rhombohedral F6LuTl [R-3, rhombohedral]
functional: r2SCAN
density: 6.04 g/cm³
energy above competing phases: 67 meV/atom
cohesive energy: 4.59 eV/atom

hexagonal O3Pr2 [P63/mmc, hexagonal]
functional: r2SCAN
formation energy: -3.47 eV per atom
measured: O3Pr2 (phase not stated): formation enthalpy -1826 kJ/mol

MnCrO3 [P-1]
functional: r2SCAN+rVV10
density: 5.24 g/cm³
energy above competing phases: 19 meV/atom
cohesive energy: 5.44 eV/atom

tetragonal KF·2H2O [P4mm, tetragonal]
functional: r2SCAN+rVV10
density: 2.01 g/cm³
energy above competing phases: 26 meV/atom
cohesive energy: 3.63 eV/atom
measured: KF(H2O)2 (orthorhombic, Pmc21): density 1.671 g/cm³

orthorhombic S3TaTl [Pna21, orthorhombic]
functional: r2SCAN
magnetic moment: 0.00 μB per atom

rock-salt MnSe
functional: a test of r2SCAN+rVV10's magnetic order (no splitting calculated)
mean altermagnetic splitting in HSE06: 0.000 eV

cubic Co2MnSc [Fm-3m, cubic]
functional: r2SCAN
volume: 13.2 Å³ per atom

monoclinic La2Ni2O5 [C2/c, monoclinic]
functional: r2SCAN
volume: 12.6 Å³ per atom